non-crystalline InGaZnO4, O atom (bonded to 1 In, 1 Ga and 2 Zn; 3.01 Å from the defect) at an O vacancy (charge 0; the missing O was bonded to 1 In and 2 Ga; nearest metals Ga at 1.6 Å, Ga at 1.8 Å, In at 2.3 Å, Zn at 2.9 Å and Zn at 3.0 Å)
functional: HSE06 on r2SCAN geometries
remark: such values missed their lab check; a learned potential made the glass
quadrupole coupling C_Q of ¹⁷O: -1.41 MHz